compound & system & method & mean partial charge from Bader analysis on the hafnium attached to it before momentum transfer [e] \\
\hline
(-111) surface of monoclinic HfO2, originally clean, then F-substituted (O replaced by 2 F, 10.7 per nm²) & recoil ejection of HfF5 from the surface, collective kick of the HfF5 unit (shared ligands in) along the surface normal, outward, 2 Hf–F and 3 F–Hf bonds to the surface, Hf at −1.89 Å relative to the highest atom, 1.31 nm² cell, 0 K & r²SCAN & 2.74 \\